Computed values

With MACE-MPA-0 (machine-learned potential), we obtain for Hf2NbO6 (space group P-3m1) a V/N of 10.8 Å³ per atom. With MS2, we obtain for orthorhombic LiAg3Pd2H4 (space group #38) (+1% uniaxial deformation along [100]) a N(E) within ~0.2 eV of EF of 0.125 states/eV per atom. Calculations on orthorhombic Co2PtPd (space group #65) (+2% uniaxial deformation along [001]) with DFT-PBE yield a V/N of 13.5 Å³ per atom. With DFT (LDA), we obtain for orthorhombic ordered Zr1.5Ti0.5N (space group #74) (ordered Imm2 structure) a N(E) within ~0.4 eV of EF of 0.527 states/eV per atom and an energy relative to the ordered Amm2 structure of 6.907 meV per atom. Calculations on In3GaTe2Se2 (space group P3m1) with PBE+D3(BJ) (remark: doubtful: the gap is so narrow that the bands may be inverted) yield a directionally averaged hole effective mass (harmonic mean) of 0.081 mₑ. Calculations on rhombohedral ordered Sn0.125Si0.875 (space group #146) with DFT-PBEsol yield a wavenumber of the lowest-lying optical phonon at the Brillouin zone centre (negative if imaginary) of 35.63 1/cm. With GFN1-xTB (tight binding), we obtain for a two-dimensional (2D) nanosheet of ordered NbS1.5Se0.5 (ε_biax = +1.2% in plane) a theoretical band-gap energy of 0.00 eV. Calculations on rhombohedral TaCo3 (space group #166) (+3% uniaxial deformation along [0001]) with DFT-PBEsol yield a N(E) within ~0.4 eV of EF of 1.179 states/eV per atom, a strain-induced change in total energy of 14.18 meV per atom and a uniaxial tensile stress (negative in compression) of 13.05 GPa. Calculations on RuCoAl2 (space group Fm-3m) with DFT-PBEsol yield a N(E) within ~0.2 eV of EF of 0.625 states/eV per atom and a mean carrier speed at the Fermi energy of 4.203 10⁵ m/s. Calculations on tetragonal Cd2HgS3 (space group #119) ((001)-plane biaxial strain: +2%, cell clamped out of plane) with PET-OMat-S+D3(BJ) (machine-learned potential) yield a wavenumber of the lowest-lying optical phonon at the Brillouin zone centre (negative if imaginary) of 33.88 1/cm. Calculations on orthorhombic Mo4IrPt2Ag (space group #25) (+1.5% equibiaxial strain in (001)) with MACE-MPA-0 (machine-learned potential) yield a V/N of 15.7 Å³ per atom. With HSE06@PBE, we obtain for trigonal Ge2SbAlSe5 (space group #156) ((0001)-plane biaxial strain: +1.6%, cell clamped out of plane) a theoretical band-gap energy of 0.84 eV.